First-principles data

We ran DFT-r2SCAN on the Co-Zn-Ga compound CoZnGa [#129] and found that its calculated density is 8.47 g/cc, its E_coh is 3.04 eV per atom and its N(EF) is 0.394 per eV per atom.
We ran DFT-r2SCAN on WMoC [Pca21] and found that its calculated density is 13.00 g/cc, its decomposition energy ΔEd (compound minus competing phases) is 49 meV/atom, its E_coh is 7.15 eV per atom and its N(EF) is 0.48 per eV per atom.
We ran DFT-r2SCAN on gamma-CuBr [F-43m] and found that its calculated density is 5.28 g/cc and its E_coh is 2.94 eV per atom. When it is measured, the density is 5.137 g/cm³ (γ, 289 K, pycnometry) and the cohesive energy is 2.879 eV per atom.
We ran DFT-r2SCAN on rhodium platinum silicide (RhPt₂Si₆) [#71] and found that its calculated density is 7.83 g/cc, its decomposition energy ΔEd (compound minus competing phases) is 39 meV/atom, its E_coh is 5.47 eV per atom and its N(EF) is 0.15 per eV per atom.
We ran r²SCAN+rVV10 on Cs₁₀Si₄Te₃ [#111] and found that its calculated density is 3.81 g/cc, its decomposition energy ΔEd (compound minus competing phases) is 40 meV/atom and its E_coh is 2.75 eV per atom.
When scandium iridium boride (ScIr₃B) [#221] is calculated with DFT-PBEsol, the calculated density is 15.24 g/cc, the decomposition energy ΔEd (compound minus competing phases) is 93 meV/atom and the N(EF) is 0.42 per eV per atom.
When TiO(NO₃)₂ [#144] is calculated with r²SCAN+U+rVV10, the calculated density is 3.03 g/cc and the decomposition energy ΔEd (compound minus competing phases) is 96 meV/atom.
We ran DFT-r2SCAN on Mg12Zn3InSe16 [R3m] and found that its calculated density is 3.74 g/cc, its decomposition energy ΔEd (compound minus competing phases) is 44 meV/atom and its E_coh is 3.38 eV per atom.